{"compound": "clean In₂O₃(111), bixbyite (D5_3) structure", "system": "reaction In(CF3COO)* + CF3COOH(g) → In(CF3COO)2* + H* (on O) at a top In atom (originally bonded to 5 O), A = 1.78 nm² per surface cell", "method": "ωB97M-V//r2SCAN+rVV10", "remark": "not checked against measurements; a state may be metastable", "reaction energy of the ligand's uptake [eV]": -1.10}